We ran HSE06 on r2SCAN geometries on a Zn atom (neighbours O at 1.94, 2.00 and 2.00 Å; H at 1.61 Å; nearest metal Ga at 2.81 Å; 1.61 Å from the defect) at an O vacancy holding one H (charge -1; as H on metal; the missing O was bonded to 1 In, 1 Ga and 1 Zn; nearest metals In at 1.6 Å, Ga at 1.7 Å, Zn at 2.5 Å, Zn at 2.7 Å and Ga at 3.7 Å) in amorphous InGaZnO4 (remark: such values missed their lab check; a learned potential made the glass; metals trap two of the electrons, and in HSE06 such forms are almost never as stable as charge +1) and found that its ⁶⁷Zn C_Q is 17.9 MHz and its asymmetry η<sub>Q</sub> of the quadrupole coupling tensor is 0.72.
We ran HSE06 on r2SCAN geometries on a Zn atom (bonded to 5 O; 3.96 Å from the defect) at interstitial H (charge +1; as a hydroxyl; nearest metals In at 2.5 Å, Zn at 2.5 Å, Zn at 2.5 Å, Zn at 2.7 Å and In at 2.8 Å) in amorphous In-Ga-Zn oxide (In:Ga:Zn = 1:1:4) (remark: such values missed their lab check; a learned potential made the glass; includes a lasting rearrangement of the glass) and found that its ⁶⁷Zn C_Q is 16.0 MHz.
We ran r²SCAN on a Zn atom (bonded to 4 O at 1.87 to 2.03 Å) in a-InZnO (In:Zn = 1:3) (pristine structure from quench run 3) (remark: such values missed their lab check; a learned potential made the glass; the sign means little, as η is near 1) and found that its ⁶⁷Zn C_Q is -25.0 MHz and its asymmetry η<sub>Q</sub> of the quadrupole coupling tensor is 0.92.